Computed values

[HISS] O interstitial in amorphous In-Ga-Zn-O (In:Ga:Zn = 4:1:1), site forming a peroxide in charge state 0, one O bonded to Zn (2.04 Å) and two In (2.20 and 2.46 Å), the other to two In (2.10 and 2.35 Å) (remark: a learned potential made the glass; not checked against measurements, and a related check on crystals missed; a single hole may be bound too weakly; one site in one model): effective correlation energy U = -1.02 eV
[optB88-vdW//rev-vdW-DF2] reaction acac* + HI* → Hacac* + I* on Ru(0001), Hacac: acetylacetone (enol), acac: acetylacetonate (remark: not checked against measurements): reaction energy for separately adsorbed reactants and products = -1.77 eV
[r2SCAN+rVV10//rev-vdW-DF2] star-C4 adsorbed on Ir(111), star-C4: three bare carbon atoms around a fourth (remark: the same calculation in rev-vdW-DF2 missed its lab check): formation energy w.r.t. CH4(g) + H2(g) = 7.72 eV
[HSE06] ZnO (zinc oxide), Va_O-Li_Zn complex, global-minimum configuration found for each charge state (remark: a charge isn't stable at this strain; not checked against measurements): CTL (+1/-1) referenced to the valence band edge, +2% in-plane biaxial strain on (001) = 2.521 eV
[r²SCAN] WC (tungsten carbide) [P-6m2], vacancy-mediated Si diffusion, C-substitutional, in a pair with V_C, rich limits at Δμi = 0 or zero vacancy formation energy, whichever is reached first, without other compounds (remark: this method missed its lab check; diffusion in real samples may be far faster): W-rich activation energy for diffusion via equilibrium vacancies = 5.65 eV, C-rich activation energy for diffusion via equilibrium vacancies = 6.11 eV
[optB88-vdW//r2SCAN+rVV10] amorphous Si3N4 with 4.3 NH2 and 4.3 NH per nm², reaction N-H* + RuCpEt(CO)2 → N-RuEt(CO)2* + CpH (RuCpEt(CO)2 = dicarbonyl(cyclopentadienyl)(ethyl)ruthenium) at a full inhibitor layer of acetylacetone (enol) (bound by Hacac + NH2* → C5H7O2* + NH3; 3.4 per nm²), less one molecule per cell,, 1.16 nm² cell (remark: not checked against measurements; its edge-sharing tetrahedra may be unusually reactive; one patch of a glass that a learned potential made; the separated products may be too high; the slab has a lower form): overall reaction energy, separated reactants to separated products = 1.60 eV
[HISS] hydrogen interstitial near the heterointerface of an amorphous Hf0.5Zr0.5O2 film on amorphous SiO2, 4.5 Å inside a-Hf0.5Zr0.5O2 from interface 1, coordinated by 1 O (q = +2) or by 1 Hf and 1 Zr (q = -2) (remark: one site in one model; the glass itself may hold the carrier; its depth differs with its charge; the same calculation in HSE06 missed its lab check): ε(-1/-2) − E_VBM, a-Hf0.5Zr0.5O2 = 5.80 eV
[rev-vdW-DF2] MoS2 monolayer covered by a parallel-oriented WS2 monolayer in AbA BcB registry, sites lettered from the bottom, anions in capitals, strained to a common lattice, in an applied vertical field D/ε0, positive upward, atoms held fixed, steps are vacuum above minus below, without the applied field's own drop (remark: not checked against measurements): potential step under an external out-of-plane electric field of 2 V/nm = 2056.3 mV
[r2SCAN+rVV10] platinum (110) surface, bare before adsorption, with 2.3 × 10¹⁴ Cl atoms/cm² adsorbed, reaction 1/2 Cl2(g) → Cl(surface), surface area of 0.87 nm² per cell (remark: this method missed its lab check; its electronic state is in doubt; r2SCAN+rVV10's magnetism here may be an artefact): ΔEr averaged over coverage from 0 to this value = -2.19 eV, ΔEr averaged over the coverage interval starting at 1.1 nm⁻² and ending at this coverage = -2.22 eV
[HSE06] •Si≡Si_3 centre near the interface of Si(001)/SiO2/HfO2, 0.4 Å into the Si from interface 1, the upper (001) face of Si against SiO2, total charge +1, reaction: Si-H + H in a bond of the channel → bare Si + H2 (remark: one path at one site in one model; this method missed its lab check): Ea,fwd = 0.86 eV, reverse barrier = 0.46 eV, energy change of the reaction (products minus reactants) = 0.40 eV
[optB88-vdW//r2SCAN+rVV10] bare W(110), reaction HfCp(NMe2)3 → C11H22HfN3* + H* (by C-H scission; HfCp(NMe2)3 = (cyclopentadienyl)tris(dimethylamido)hafnium) at a full inhibitor layer of trimethoxy(propyl)silane (bound by Si(nPr)(OMe)3 → SiC5H13O2* + CH2O* + ½ H2; 2.0 per nm²), 1.48 nm² cell (remark: not checked against measurements; a product has no bond to the surface, and might desorb; the inhibitors move aside, over an unknown barrier): ΔE_rxn (separated reactants → adsorbed products) = -0.17 eV
[r2SCAN with a full core hole] a-InGaZnO (In:Ga:Zn = 5:1:3), O atom (neighbours Zn at 1.95 Å (which has 4 O), Ga at 2.06 Å (5 O), In at 2.10 Å (5 O), In at 2.34 Å (6 O)), non-defective cell, melt-quench realization 4, spectrum broadened by 1 eV, photon energies calibrated using the experimental ZnO peak (remark: not checked against measurements; a learned potential made the glass): O K-edge σ_abs at peak 1 of 3 = 1.08 Mb, O K-edge absorption cross section at the 2nd of 3 peaks = 0.79 Mb, O K-edge XANES peak cross-section (peak 3 of 3) = 0.45 Mb
[r2SCAN+rVV10] amorphous Al2O3 with 7.2 OH/nm², tetrakis(dimethylamido)titanium adsorbed, A = 1.11 nm² per cell (remark: one patch of a glass that a learned potential made; the slab has a lower form): shift in the slab cell's dipole moment caused by adsorption (positive end towards vacuum counted as positive) = 0.61 e Å, shift in the adsorption energy due to zero-point vibrations = 0.19 eV, ΔS_ads^harm at 250 °C, 1 bar = -275 J/(mol K)
[rev-vdW-DF2] intralayer Si interstitial in free-standing monolayer 2H-WSe2 (remark: the same atoms are lower as another defect; such values missed their lab check): donor level (0/+) above Ev = -0.16 eV, donor ionization energy (0/+) = 1.76 eV, position of the +1/0 defect transition level relative to E_vac = -5.48 eV, acceptor ionization energy (−/0) = 1.98 eV, acceptor level (−/0) below Ec = -0.38 eV, position of the 0/-1 defect transition level relative to E_vac = -3.33 eV
[r2SCAN+rVV10] free-standing rutile (P42/mnm) TiO2(110) slab with 4 cation layers, 2×1 slab, coverage of 2 NH3 per 38 Å² on each face (remark: the same calculation in HSE06 missed its lab check; sensitive to the arrangement of H; the k-mesh can miss a band edge): average bulk-referenced IP of the two surfaces = 4.51 eV
[PBEsol ΔSCF on r2SCAN+rVV10 geometries] Si0.5Ge0.5(100), with OH on each dimer's Si and H on its Ge, on alternate sides of the row, C atom (in C3H9Si; bonded to 3 H and Si; one of 3 alike) of the adsorbed product of the step O-H* + SiMe3(NMe2) → O-SiMe3* + HNMe2, coverage 0.82 per nm² (remark: its lab check passed, but had no case like this; one random arrangement of the alloy; the product may have lower forms): C 1s XPS binding energy referred to the vacuum level of the surface before adsorption and calibrated to a single measured peak = 288.70 eV